Simulation summary

Compound, Space group, Case, Functional, Remark, Result
Ag, #225, Sn_Ag at the (111) intrinsic stacking fault, r2SCAN (VASP), not checked against measurements, "ΔE_seg (site adjacent to the fault plane, nearest position, negative = segregation favored) -0.037 eV"
gas-phase dissociative ionization e⁻ + InMe2(OH) → InMe2 + OH⁺ + 2 e⁻, -, -, ωB97M-V//ωB97X-D3(BJ), not checked against measurements, reaction threshold energy from thermochemistry at 0 K 16.97 eV
ZrN, Fm-3m, "C trapped at a vacancy of N, C next to 6 Zr, including the vacancy's formation, C taken from diamond, removed N referred to the pure element", r2SCAN+rVV10 on rescaled r2SCAN geometries, not checked against measurements, energy of solution ΔE_sol (ZPE not included) 1.55 eV
out-diffusion of oxygen at the (0001) face of ruthenium, -, "1.7 O atoms/nm², from the most stable subsurface site within 2.15 Å of the surface to the most stable surface site", rev-vdW-DF2 + harmonic transition-state theory, -, log₁₀(k/s⁻¹) at 200 °C 8.5; log₁₀(k/s⁻¹) at 300 °C 9.4; log₁₀(k/s⁻¹) at 400 °C 9.9
one Sb atom on free-standing graphene with a single C vacancy whose 3 rim atoms are replaced by N, -, at the transition state for passing through, r2SCAN+rVV10, -, energy penalty for distorting the sheet 5.68 eV
3C-SiC (F-43m) with Bi on 1.56% of the C sites (7.6×10²⁰ cm⁻³), -, "periodic array of neutral dopants, at the undoped r2SCAN lattice, no spin-orbit coupling", TASK on r2SCAN geometries, not checked against measurements; the valence band edge is ill-defined, calculated mean energy of the Bi p level in the gap (above the valence band edge) 0.29 eV; calculated bottom of the Bi p level in the gap (above the valence band edge) -0.22 eV; calculated top of the Bi p level in the gap (above the valence band edge) 0.59 eV; occupation of the in-gap Bi p state 100 %; share on Bi of the Bi p level in the gap 27 %
GaN, -, "B–vacancy defect pair (BGa–VGa), charge -1, spin 1, about C1 symmetry, nucleus: Ga with 4 N at 1.92 to 1.95 Å, 3.98 Å from the atom with the most spin", DD-PBE0 on HSE06 geometries, -, integrated spin magnetization in the atom's Voronoi volume -0.002 electrons
monoclinic (P21/c) ZrO2 with Gd on 12.5% and Ge on 6.25% of cation sites and compensating vacancies on 3.12% of O sites, -, "unstressed, disorder represented by a single Zr26Gd4Ge2O62 quasirandom cell", HSE06 on r2SCAN+rVV10 geometries, not checked against measurements; 4f levels left out, calculated band gap E_g (counting any defect levels) 5.03 eV